Computed values

At the r²SCAN level, orthorhombic intermetallic TiNb6Rh (space group Cmmm) shows a resistivity times mean free path along worst axis of 11.3 ×10⁻¹⁶ Ω m² and a spin polarisation of current of 7 %.